Relaxed structures from a DFT study of P on In's site near the interface of Al2O3 on In-terminated InP(001)

They can include metastable forms and reference structures, such as a clean host or a free molecule. Learned potentials proposed many of the starting structures, and made any amorphous part.

A periodic cell (Al58H2In55O98P49), relaxed in r2SCAN:
262
Lattice="11.8136 0 0 0 11.8136 0 0.3338 0.4991 31.6408" pbc="T T T"
In 6.476 5.71 0.014
In 0.525 0.131 0.086
In 8.999 3.038 0.147
O 7.898 10.846 0.119
In 2.781 3.297 0.225
In 11.515 6.286 0.18
In 6.067 0.036 0.429
In 8.929 9.223 0.914
In 2.949 9.08 1.013
P 4.528 4.755 1.54
P 7.415 1.776 1.697
P 10.289 4.637 1.697
P 1.553 1.716 1.825
P 1.363 7.405 1.845
P 7.318 7.482 1.77
P 10.653 10.775 1.856
P 4.557 10.639 2.047
In 5.895 3.273 3.138
In 8.967 0.3 3.191
In 11.82 3.19 3.186
In 3.067 6.063 3.213
In 8.847 6.083 3.254
In 0.048 9.105 3.314
In 2.972 0.325 3.391
In 5.978 8.982 3.369
P 4.539 1.779 4.737
P 10.363 1.766 4.741
P 1.543 4.615 4.675
P 7.375 4.635 4.737
P 10.359 7.576 4.707
P 7.508 10.563 4.669
P 4.418 7.576 4.776
P 1.548 10.555 4.794
In 6 0.214 6.15
In 11.831 0.243 6.192
In 2.995 3.183 6.21
In 8.871 3.187 6.222
In 0.07 6.114 6.153
In 5.935 6.119 6.228
In 8.921 9.08 6.194
In 3.001 9.089 6.269
P 1.514 1.704 7.671
P 7.421 1.678 7.687
P 4.453 4.652 7.697
P 10.389 4.662 7.65
P 1.505 7.59 7.68
P 7.419 7.624 7.668
P 4.518 10.581 7.667
P 10.373 10.564 7.675
In 3.011 0.23 9.128
In 5.93 3.159 9.146
In 11.842 3.179 9.146
In 8.911 6.137 9.118
In 11.839 9.075 9.14
In 8.893 0.205 9.169
In 2.982 6.128 9.164
In 5.952 9.09 9.169
P 4.445 1.714 10.637
P 10.367 1.701 10.625
P 1.485 4.673 10.634
P 7.423 4.656 10.575
P 4.474 7.589 10.63
P 10.387 7.578 10.616
P 1.515 10.566 10.576
P 7.423 10.548 10.663
In 2.945 9.061 12.047
In 11.863 0.215 12.076
In 5.946 0.257 12.108
In 2.952 3.196 12.099
In 8.885 3.205 12.075
In 5.962 6.097 12.095
In 8.898 9.017 12.097
In 11.84 6.129 12.152
P 4.426 10.532 13.47
P 10.428 10.475 13.505
P 1.42 1.78 13.571
P 7.434 1.76 13.565
P 10.35 4.638 13.62
P 4.452 4.651 13.58
P 7.489 7.484 13.595
P 1.494 7.638 13.614
In 6.035 9.128 14.878
In 2.936 12.04 14.865
In 8.927 11.953 14.896
In 2.976 6.135 15.043
In 5.912 3.182 15.078
In 11.75 9.005 15.143
In 11.737 3.175 15.178
In 8.956 6.061 15.207
P 7.242 10.78 16.282
P 4.416 1.569 16.408
P 4.591 7.614 16.404
P 1.375 10.737 16.385
P 10.282 1.554 16.612
P 1.433 4.775 16.561
P 7.388 4.572 16.711
P 10.417 7.5 16.795
In 3.023 9.2 17.483
In 8.7 9.225 17.511
In 2.915 3.082 17.648
In 8.244 2.442 17.912
In 6.259 6.504 17.983
P 5.316 0.334 18.201
In 0.28 0.454 18.17
O 6.601 1.168 18.436
O 1.521 7.996 18.376
In 0.425 6.251 18.469
O 7.23 8.179 18.612
O 1.459 2.05 18.791
O 4.382 3.358 19.118
O 2.622 10.228 19.332
O 8.565 10.29 19.392
O 4.375 0.667 19.588
H 8.742 2.174 19.602
O 3.375 6.021 19.67
Al 1.3 9.041 19.758
O 0.665 4.619 19.908
Al 4.586 4.847 19.993
O 6.068 5.831 19.979
Al 7.067 9.32 19.981
O 11.398 9.363 20.006
O 11.489 11.815 20.103
O 5.478 9.982 20.19
Al 1.09 2.939 20.258
Al 10.066 10.659 20.325
Al 3.963 10.775 20.376
O 11.704 6.97 20.635
Al 4.479 2.276 20.659
O 6.372 2.286 20.956
Al 8.024 1.524 21.124
O 11.38 2.503 21.051
Al 3.078 6.843 21.143
O 2.248 8.358 21.114
O 2.589 2.926 21.22
O 9.513 0.48 21.383
Al 0.435 5.525 21.399
O 7.222 8.186 21.404
Al 6.195 6.729 21.547
Al 10.947 8.365 21.518
O 4.755 3.988 21.565
O 9.556 9.594 21.654
Al 11.351 0.81 21.8
O 8.552 3.131 21.88
O 3.108 10.676 22.014
Al 6.671 3.692 22.131
O 2.104 5.66 22.123
O 4.527 6.905 22.149
O 4.324 1.114 22.167
Al 10.282 3.303 22.228
O 7.296 11.996 22.158
O 10.939 4.929 22.442
O 1.217 0.935 22.543
Al 3.041 4.073 22.578
O 6.886 5.442 22.57
O 9.86 7.41 22.661
Al 8.458 8.569 22.705
O 0.315 9.072 22.697
Al 2.127 9.267 22.662
Al 2.851 0.392 22.919
Al 5.912 0.977 22.869
Al 8.952 11.499 23.041
O 10.838 11.485 23.247
O 10.97 2.321 23.512
O 6.417 2.613 23.528
Al 10.228 6.052 23.688
O 1.59 3.729 23.763
O 2.867 8.096 23.802
O 4.13 4.732 23.855
O 8.511 9.983 23.894
Al 1.005 2.048 23.969
Al 3.801 6.553 23.963
Al 11.751 10.224 24.017
O 7.594 7.698 24.052
O 8.788 1.112 24.173
Al 7.2 6.01 24.261
O 1.745 10.305 24.293
O 2.841 1.253 24.48
O 8.915 5.195 24.468
O 6.107 0.406 24.603
O 11.706 6.373 24.628
Al 7.278 1.742 24.798
Al 1.158 5.1 24.881
O 5.294 6.811 24.873
Al 10.265 1.62 25.126
Al 8.154 8.944 25.318
Al 2.378 8.951 25.281
O 12.068 1.393 25.425
Al 5 4.565 25.389
O 6.75 4.727 25.402
O 2.603 5.934 25.394
O 10.964 9.557 25.441
O 6.338 9.547 25.597
O 9.43 7.58 25.78
Al 8.484 4.12 25.912
Al 11.347 7.761 25.912
Al 3.689 1.386 26.048
O 10.176 3.3 26.007
O 4.596 2.96 26.125
Al 5.392 8.141 26.065
Al 6.062 11.215 26.08
O 7.778 2.49 26.252
O 1.226 8.3 26.421
O 3.716 8.718 26.387
O 9.713 0.455 26.505
O 1.023 4.264 26.458
O 4.548 11.798 26.743
O 8.567 9.716 26.921
Al 10.248 10.509 26.912
Al 0.751 0.95 27.015
O 4.491 5.315 27.023
Al 2.609 5.069 27.153
O 11.081 6.514 27.222
O 2.391 1.429 27.292
Al 11.401 3.573 27.258
Al 9.317 6.63 27.259
O 6.552 7.438 27.258
O 12.055 11.153 27.263
O 8.622 5.039 27.45
O 6.921 12.072 27.414
Al 8.404 1.279 27.602
Al 2.59 8.063 27.777
Al 4.811 3.628 27.893
O 11.539 1.974 28.057
O 1.921 6.399 28.126
Al 5.547 6.314 28.286
Al 7.649 8.846 28.276
O 3.069 3.774 28.373
O 10.802 9.41 28.436
Al 5.376 12.146 28.539
O 4.886 2.055 28.617
Al 12.081 6.115 28.58
O 4.146 7.522 28.573
O 6.076 9.676 28.626
O 6.147 4.613 28.66
O 8.835 7.462 28.68
O 8.549 2.667 28.768
O 11.666 4.412 28.836
Al 0.408 10.341 28.793
Al 3.066 1.908 28.936
Al 7.875 4.247 28.921
O 2.001 9.503 28.878
O 9.215 12.114 29.044
O 3.679 11.933 29.337
Al 10.67 1.2 29.43
Al 5.171 8.546 29.586
Al 10.007 8.386 29.696
O 11.476 7.104 29.822
O 8.468 9.535 29.782
O 6.135 7.092 29.937
O 11.798 11.689 29.915
Al 3.024 10.493 29.986
Al 8.045 11.205 30.007
O 6.443 12.016 30.02
O 1.743 2.138 30.143
Al 0.574 3.478 30.189
O 8.132 4.832 30.62
O 10.918 2.466 30.735
O 4.18 9.371 30.731
H 4.299 2.966 30.881
O 1.292 4.728 31.202
O 10.373 8.429 31.447
O 2.12 10.83 31.445

A periodic cell (Al58H2In55O98P49, charge +1, net moment 1 μB), relaxed in r2SCAN:
262
Lattice="11.8136 0 0 0 11.8136 0 0.3338 0.4991 31.6408" pbc="T T T"
In 6.479 5.703 0.011
In 0.528 0.124 0.08
O 7.908 10.843 0.114
In 9.004 3.033 0.151
In 2.782 3.295 0.225
In 11.517 6.282 0.18
In 6.074 0.027 0.426
In 8.935 9.219 0.914
In 2.952 9.073 1.008
P 4.527 4.752 1.544
P 7.414 1.77 1.699
P 10.289 4.635 1.7
P 1.551 1.713 1.823
P 1.362 7.403 1.848
P 7.318 7.481 1.769
P 10.654 10.774 1.861
P 4.557 10.636 2.044
In 5.894 3.268 3.138
In 8.964 0.297 3.194
In 11.819 3.187 3.185
In 3.064 6.06 3.215
In 8.845 6.082 3.253
In 0.046 9.102 3.315
In 2.971 0.321 3.387
In 5.974 8.98 3.368
P 4.532 1.778 4.742
P 10.357 1.769 4.745
P 1.536 4.616 4.684
P 7.37 4.636 4.74
P 10.353 7.577 4.714
P 7.496 10.566 4.679
P 4.412 7.578 4.781
P 1.543 10.556 4.797
In 5.986 0.215 6.158
In 11.824 0.244 6.189
In 2.988 3.182 6.211
In 8.866 3.193 6.222
In 5.928 6.119 6.225
In 11.874 6.116 6.158
In 8.912 9.081 6.194
In 2.992 9.09 6.269
P 1.501 1.706 7.68
P 7.412 1.689 7.694
P 4.445 4.655 7.702
P 10.377 4.668 7.668
P 1.493 7.597 7.691
P 7.408 7.626 7.676
P 4.495 10.585 7.685
P 10.361 10.569 7.679
In 2.981 0.23 9.142
In 5.922 3.168 9.148
In 11.833 3.181 9.15
In 8.896 6.146 9.128
In 11.822 9.082 9.141
In 8.884 0.214 9.163
In 2.971 6.129 9.16
In 5.937 9.091 9.167
P 4.434 1.717 10.64
P 10.353 1.706 10.64
P 1.476 4.678 10.643
P 7.406 4.668 10.6
P 4.459 7.59 10.64
P 10.366 7.597 10.636
P 1.471 10.579 10.61
P 7.407 10.56 10.66
In 2.918 9.059 12.035
In 11.813 0.221 12.119
In 5.932 0.261 12.098
In 2.946 3.198 12.092
In 8.881 3.217 12.076
In 5.944 6.11 12.114
In 11.827 6.137 12.144
In 8.873 9.045 12.098
P 4.407 10.533 13.459
P 1.422 1.786 13.583
P 7.412 1.771 13.571
P 4.437 4.645 13.604
P 10.341 4.651 13.627
P 7.467 7.526 13.616
P 1.473 7.647 13.62
P 10.333 10.513 13.582
In 5.949 9.11 14.889
In 2.906 12.007 14.854
In 2.944 6.129 15.04
In 8.859 12.036 14.99
In 5.938 3.208 15.083
In 11.724 9.019 15.13
In 11.743 3.187 15.167
In 8.953 6.099 15.191
P 4.401 1.573 16.397
P 4.563 7.587 16.424
P 1.353 10.734 16.391
P 7.143 10.759 16.353
P 10.314 1.587 16.639
P 1.418 4.777 16.578
P 7.399 4.62 16.701
P 10.417 7.516 16.789
In 2.976 9.163 17.461
In 8.711 9.221 17.53
In 2.904 3.1 17.674
In 8.397 2.627 17.958
In 6.257 6.515 17.997
P 5.451 0.497 18.114
In 0.295 0.449 18.192
O 6.703 1.334 18.348
O 1.502 7.992 18.386
In 0.412 6.248 18.499
O 7.264 8.163 18.625
O 1.486 2.034 18.815
O 4.396 3.353 19.116
O 2.635 10.235 19.309
O 8.573 10.304 19.384
O 4.497 0.634 19.46
H 8.81 2.304 19.642
O 3.381 6.01 19.664
Al 1.304 9.052 19.762
O 0.679 4.608 19.918
Al 4.598 4.846 19.998
O 6.077 5.831 19.98
Al 7.09 9.312 19.984
O 11.399 9.36 20.002
O 5.495 9.976 20.103
O 11.502 11.812 20.116
Al 1.102 2.929 20.279
Al 10.075 10.664 20.331
Al 3.989 10.758 20.346
O 11.697 6.956 20.629
Al 4.525 2.289 20.655
O 6.407 2.304 20.91
O 11.382 2.505 21.049
Al 3.082 6.834 21.139
O 2.255 8.352 21.101
Al 8.036 1.532 21.151
O 2.612 2.914 21.225
O 9.514 0.481 21.373
Al 0.437 5.517 21.41
O 7.214 8.191 21.408
Al 10.946 8.359 21.514
O 4.775 3.977 21.562
Al 6.2 6.724 21.555
O 9.55 9.587 21.642
Al 11.352 0.818 21.819
O 8.56 3.128 21.91
O 3.125 10.66 21.984
O 4.352 1.061 22.085
Al 6.68 3.686 22.135
O 2.109 5.652 22.119
O 4.53 6.894 22.141
O 7.294 11.982 22.142
Al 10.292 3.302 22.241
O 1.23 0.926 22.529
O 10.944 4.927 22.454
Al 3.043 4.066 22.585
O 6.892 5.434 22.569
O 9.864 7.405 22.655
Al 8.461 8.56 22.708
O 0.322 9.063 22.683
Al 2.135 9.257 22.655
Al 2.864 0.378 22.887
Al 5.91 0.929 22.881
Al 8.958 11.484 23.04
O 10.842 11.466 23.232
O 10.983 2.285 23.493
O 6.404 2.575 23.505
Al 10.227 6.057 23.7
O 1.591 3.719 23.758
O 4.138 4.721 23.849
O 2.876 8.087 23.792
O 8.515 9.973 23.89
Al 1.025 2.032 23.966
Al 3.804 6.542 23.969
O 7.6 7.687 24.046
Al 11.759 10.212 24.011
O 8.791 1.102 24.159
Al 7.198 6.001 24.266
O 1.758 10.297 24.273
O 2.88 1.246 24.445
O 8.916 5.187 24.466
O 11.715 6.37 24.625
O 6.114 12.192 24.6
Al 7.279 1.726 24.792
Al 1.16 5.093 24.882
O 5.305 6.799 24.867
Al 10.272 1.604 25.123
Al 2.389 8.945 25.274
Al 8.16 8.931 25.318
O 0.269 1.37 25.412
Al 5.004 4.548 25.388
O 6.752 4.702 25.388
O 2.61 5.925 25.384
O 10.972 9.549 25.433
O 6.345 9.53 25.59
O 9.44 7.567 25.768
Al 8.491 4.106 25.906
Al 11.357 7.756 25.913
Al 3.7 1.371 26.039
O 10.188 3.287 25.99
O 4.605 2.943 26.117
Al 5.4 8.127 26.066
Al 6.067 11.193 26.088
O 7.787 2.475 26.24
O 1.235 8.295 26.412
O 3.725 8.707 26.378
O 9.718 0.442 26.492
O 1.029 4.254 26.452
O 4.551 11.782 26.735
O 8.573 9.704 26.916
Al 10.254 10.499 26.911
Al 0.755 0.939 27.011
O 4.495 5.301 27.016
Al 2.614 5.058 27.154
O 11.089 6.508 27.218
O 6.563 7.419 27.25
O 2.397 1.419 27.276
Al 11.404 3.565 27.254
Al 9.325 6.619 27.254
O 12.059 11.142 27.259
O 8.632 5.026 27.442
O 6.925 12.062 27.409
Al 8.41 1.266 27.596
Al 2.596 8.055 27.773
Al 4.817 3.616 27.89
O 11.539 1.964 28.046
O 1.925 6.391 28.119
Al 5.555 6.302 28.284
Al 7.654 8.834 28.274
O 3.074 3.761 28.366
O 10.806 9.399 28.432
Al 5.38 12.135 28.539
O 4.89 2.042 28.612
Al 12.086 6.108 28.58
O 4.154 7.511 28.563
O 6.077 9.663 28.61
O 6.155 4.601 28.652
O 8.841 7.452 28.674
O 8.559 2.657 28.756
O 11.672 4.403 28.83
Al 0.411 10.332 28.792
Al 3.068 1.896 28.928
Al 7.884 4.236 28.918
O 2.005 9.492 28.872
O 9.22 12.102 29.033
O 3.68 11.922 29.328
Al 10.671 1.195 29.426
Al 5.175 8.537 29.58
Al 10.011 8.377 29.694
O 11.479 7.096 29.821
O 8.47 9.525 29.778
O 6.141 7.083 29.931
O 11.799 11.682 29.911
Al 3.027 10.484 29.981
Al 8.052 11.196 30.003
O 6.447 12.001 30.017
O 1.745 2.13 30.134
Al 0.577 3.471 30.187
O 8.135 4.821 30.617
O 10.919 2.46 30.73
O 4.184 9.362 30.725
H 4.301 2.969 30.878
O 1.293 4.723 31.198
O 10.375 8.424 31.445
O 2.122 10.823 31.44

A periodic cell (Al58H2In55O98P49, charge -1, net moment 1 μB), relaxed in r2SCAN:
262
Lattice="11.8136 0 0 0 11.8136 0 0.3338 0.4991 31.6408" pbc="T T T"
In 6.463 5.705 0.011
In 0.502 0.135 0.08
In 8.989 3.043 0.145
O 7.879 10.852 0.104
In 2.765 3.295 0.214
In 11.502 6.294 0.173
In 6.053 0.05 0.412
In 8.913 9.231 0.9
In 2.935 9.095 1.016
P 4.515 4.753 1.532
P 7.405 1.78 1.691
P 10.282 4.643 1.69
P 1.541 1.717 1.817
P 1.353 7.411 1.838
P 7.309 7.487 1.758
P 10.638 10.778 1.849
P 4.552 10.651 2.038
In 5.889 3.28 3.136
In 8.96 0.308 3.19
In 11.817 3.198 3.181
In 3.061 6.069 3.207
In 8.841 6.095 3.248
In 0.038 9.112 3.31
In 2.968 0.336 3.387
In 5.974 8.992 3.361
P 4.536 1.786 4.733
P 10.362 1.773 4.731
P 1.542 4.622 4.669
P 7.372 4.644 4.727
P 10.354 7.583 4.702
P 7.505 10.569 4.663
P 4.416 7.584 4.763
P 1.545 10.561 4.782
In 6.002 0.223 6.15
In 11.834 0.252 6.19
In 2.996 3.194 6.212
In 8.876 3.2 6.216
In 0.07 6.122 6.152
In 5.934 6.129 6.225
In 8.92 9.09 6.196
In 3.002 9.098 6.263
P 10.394 4.667 7.645
P 1.518 1.711 7.665
P 7.429 1.692 7.673
P 4.456 4.663 7.691
P 1.509 7.597 7.668
P 7.42 7.631 7.662
P 4.521 10.586 7.657
P 10.377 10.572 7.667
In 3.023 0.241 9.129
In 5.943 3.171 9.143
In 8.915 6.144 9.119
In 11.845 9.081 9.139
In 8.903 0.224 9.166
In 11.852 3.188 9.153
In 2.983 6.139 9.167
In 5.956 9.099 9.172
P 4.465 1.723 10.623
P 10.376 1.713 10.626
P 1.496 4.681 10.632
P 7.432 4.665 10.573
P 4.478 7.597 10.625
P 10.396 7.581 10.605
P 1.528 10.571 10.561
P 7.431 10.568 10.643
In 11.885 0.223 12.074
In 5.969 0.276 12.112
In 2.981 3.21 12.099
In 8.895 3.22 12.091
In 5.968 6.106 12.104
In 8.899 9.03 12.079
In 2.953 9.073 12.053
In 11.838 6.128 12.161
P 1.45 1.788 13.548
P 10.452 10.466 13.477
P 4.441 10.55 13.457
P 7.454 1.764 13.572
P 4.483 4.644 13.592
P 10.348 4.656 13.639
P 7.493 7.515 13.571
P 1.503 7.638 13.603
In 2.956 0.24 14.869
In 6.031 9.136 14.882
In 8.995 11.97 14.89
In 3.007 6.155 15.038
In 5.979 3.21 15.139
In 11.768 9.012 15.146
In 11.745 3.153 15.174
In 8.908 6.074 15.232
P 7.271 10.803 16.248
P 4.446 1.563 16.422
P 4.585 7.643 16.416
P 1.394 10.742 16.375
P 1.452 4.773 16.527
P 10.337 1.543 16.616
P 7.44 4.574 16.769
P 10.41 7.522 16.79
In 3.025 9.227 17.5
In 8.683 9.244 17.532
In 2.912 3.07 17.626
In 8.027 2.125 17.76
In 6.302 6.524 17.942
In 0.293 0.442 18.163
P 5.12 12.028 18.26
In 0.416 6.233 18.413
O 1.511 7.975 18.371
O 6.468 0.851 18.629
O 7.189 8.231 18.626
O 1.452 2.061 18.779
O 4.373 3.334 19.116
O 2.542 10.204 19.362
O 8.539 10.312 19.415
H 8.608 1.951 19.51
O 4.187 0.637 19.619
O 3.349 5.996 19.667
Al 1.247 8.992 19.761
O 0.637 4.627 19.889
Al 4.584 4.841 19.965
O 6.046 5.85 19.961
Al 7.022 9.361 19.995
O 11.35 9.353 20.006
O 11.491 11.804 20.105
Al 1.067 2.948 20.236
O 5.42 10.005 20.216
Al 10.048 10.668 20.332
Al 3.874 10.746 20.407
O 11.697 6.989 20.647
Al 4.404 2.264 20.662
Al 8.004 1.485 21.047
O 6.304 2.218 21.009
O 11.369 2.498 21.041
Al 3.058 6.83 21.131
O 2.222 8.344 21.126
O 2.561 2.934 21.212
O 9.517 0.473 21.393
Al 0.412 5.529 21.38
O 7.184 8.206 21.411
O 4.737 3.994 21.549
Al 6.17 6.734 21.528
Al 10.91 8.366 21.522
O 9.533 9.608 21.675
Al 11.341 0.803 21.787
O 8.518 3.118 21.813
O 3.064 10.664 22.049
Al 6.656 3.686 22.106
O 2.08 5.657 22.12
O 4.502 6.91 22.147
O 7.295 11.973 22.139
O 4.277 1.122 22.187
Al 10.246 3.292 22.192
O 10.908 4.923 22.415
O 1.195 0.937 22.547
Al 3.022 4.077 22.565
O 6.869 5.444 22.552
O 9.82 7.406 22.659
Al 8.424 8.576 22.707
O 0.279 9.069 22.706
Al 2.088 9.251 22.669
Al 5.914 1.022 22.788
Al 2.825 0.388 22.939
Al 8.933 11.495 23.031
O 10.821 11.496 23.274
O 10.938 2.339 23.504
O 6.409 2.64 23.525
Al 10.208 6.037 23.663
O 1.567 3.731 23.758
O 4.104 4.737 23.845
O 2.832 8.089 23.813
Al 3.775 6.554 23.944
O 8.485 9.983 23.906
Al 0.972 2.056 23.96
Al 11.72 10.221 24.026
O 7.559 7.696 24.056
O 8.761 1.111 24.165
Al 7.197 5.998 24.239
O 1.708 10.296 24.314
O 2.798 1.258 24.493
O 8.897 5.183 24.454
O 6.076 0.417 24.562
O 11.677 6.364 24.621
Al 7.248 1.74 24.777
Al 1.134 5.094 24.876
O 5.249 6.802 24.884
Al 10.238 1.616 25.105
Al 2.346 8.944 25.291
Al 8.124 8.94 25.32
O 12.038 1.408 25.422
Al 4.975 4.6 25.384
O 6.729 4.744 25.403
O 2.579 5.923 25.398
O 10.934 9.546 25.447
O 6.304 9.548 25.597
O 9.396 7.574 25.784
Al 8.455 4.114 25.903
Al 11.315 7.752 25.907
Al 3.665 1.402 26.039
O 10.143 3.293 26.007
Al 6.032 11.231 26.037
O 4.564 2.983 26.117
Al 5.361 8.14 26.062
O 7.743 2.486 26.239
O 1.195 8.287 26.43
O 3.686 8.715 26.398
O 9.69 0.45 26.494
O 0.993 4.261 26.456
O 4.525 11.809 26.724
O 8.539 9.71 26.925
Al 10.219 10.506 26.906
Al 0.728 0.95 27.003
O 4.465 5.324 27.033
Al 2.583 5.066 27.148
Al 11.372 3.565 27.25
O 11.051 6.505 27.218
O 2.367 1.43 27.288
Al 9.288 6.623 27.259
O 6.519 7.444 27.264
O 12.032 11.153 27.257
O 8.595 5.032 27.446
O 6.896 12.064 27.391
Al 8.378 1.274 27.581
Al 2.562 8.056 27.783
Al 4.787 3.631 27.883
O 11.517 1.969 28.054
O 1.895 6.391 28.131
Al 5.518 6.314 28.291
Al 7.621 8.841 28.275
O 3.044 3.771 28.371
O 10.779 9.408 28.433
Al 5.357 12.142 28.517
O 4.864 2.052 28.601
Al 12.054 6.106 28.573
O 4.116 7.522 28.588
O 6.056 9.678 28.643
O 6.123 4.611 28.662
O 8.809 7.457 28.681
O 8.522 2.657 28.757
O 11.638 4.404 28.831
Al 0.383 10.341 28.787
Al 3.046 1.904 28.926
Al 7.85 4.238 28.915
O 1.974 9.501 28.881
O 9.191 12.106 29.029
O 3.661 11.928 29.323
Al 10.643 1.196 29.421
Al 5.148 8.545 29.592
Al 9.986 8.384 29.691
O 11.448 7.095 29.816
O 8.448 9.53 29.783
O 6.111 7.09 29.94
O 11.772 11.686 29.911
Al 3.003 10.494 29.982
Al 8.019 11.202 29.992
O 6.424 12.025 30.004
O 1.726 2.132 30.138
Al 0.556 3.472 30.178
O 8.116 4.826 30.612
O 10.899 2.46 30.728
O 4.156 9.374 30.734
H 4.286 2.96 30.875
O 1.276 4.722 31.189
O 10.366 8.44 31.439
O 2.105 10.841 31.443
